Y3Ru2Au in P4/mmm (+1.5% uniaxial strain along [100]) was studied in r2SCAN, where its density of states within about 0.2 eV of the Fermi level equals 0.514 states/eV per atom, its energy relative to the unstrained cell equals 1.741 meV/atom and its uniaxial stress, positive in tension equals 1.728 GPa.